With r2SCAN, we obtain for Ba6Lu2Al4O15 in P2/c an enthalpy of formation of -3.33 eV/atom.
Calculations on CoNi3Ge2Si2 in Pmn21 with r2SCAN yield a magnetic moment per atom of 0.00 μB/atom.
Calculations on Mg$_{15}$CaO$_{16}$ in Cmmm, orthorhombic with r2SCAN, quasi-harmonic to first order yield a r2SCAN-calculated average linear thermal expansivity at T = 300 K of 11.3 ×10⁻⁶ K⁻¹, a linear thermal expansivity α averaged from 300 K to 1000 K using the r2SCAN meta-GGA of 13.5 ×10⁻⁶ K⁻¹, an average Grüneisen parameter at 300 K (r2SCAN) of 1.63 and a constant-volume thermal pressure coefficient at 300 K from the r2SCAN functional of 5.25 MPa/K.
With r2SCAN, we obtain for Co$_{2}$KGe$_{2}$ in I4/mmm, tetragonal a bulk modulus of 17 GPa.